Calculated properties

According to DFT-r2SCAN, Ni₂RuSi₂ (space group I4/mmm, #139) has a formation energy from the elements of -0.24 eV/atom.
At the PET-OMat-S (machine-learned potential) level, PdSiZr (space group Pnma, #62) shows a formation energy from the elements of -1.00 eV/atom.
According to DFT (LDA), MgYPd (space group P63/mmc) (remark: doubtful: it includes the strain energy of another functional's geometry) has a formation energy from the elements of -0.59 eV/atom.
At the AM05 level, CaCdHP (space group R-3m, #166) (remark: doubtful: it includes the strain energy of another functional's geometry) shows a formation energy from the elements of -0.61 eV/atom.